Computed values

clean (110) facet of Mo, reaction [C4H9S]* + HfCl4 → Cl* + [C4H9S]HfCl3* at a full inhibitor layer of butanethiol (bound by BuSH → C4H9S* + ½ H2; 5.9 per nm²), less one molecule per cell,, A = 1.54 nm² per cell by r2SCAN+rVV10 (remark: not checked against measurements) -> reaction energy to the adsorbed products, relative to the separated reactants -1.22 eV
dissociation of adsorbed CH2C(CH)OH into adsorbed CH2C(CH)O and H on Ru(0001) by r2SCAN+rVV10//rev-vdW-DF2 (remark: not checked against measurements) -> Δ_rE for separately adsorbed species -0.34 eV
methylated amorphous SiO2 (a model of SiOCH), with 2.8 Si-CH3 and 1.4 OH per nm², carrying the product of O-H* + Ru(dmbd)(CO)3 → O-Ru(CO)3(dmbd·H)*, reaction Ru(CO)3(dmbd·H)* + H2 → Ru(CO)2(dmbd·H)(H2)* + CO, A = 1.45 nm² per cell by ωB97M-V//r2SCAN+rVV10 (remark: not checked against measurements; one patch of a glass that a learned potential made; the slab may have a lower form) -> reaction energy to the adsorbed products, relative to the separated reactants 0.59 eV, energy of the separated products relative to the separated reactants 0.77 eV, desorption energy E_des of the gas-phase product 0.18 eV
HF(ads) → F(ads) + H(ads) on Rh(111) at 11.9 nm⁻² O precoverage, in-plane cell area 1.01 nm² by rev-vdW-DF2 (remark: not checked against measurements) -> Δ_rE for separately adsorbed species 0.72 eV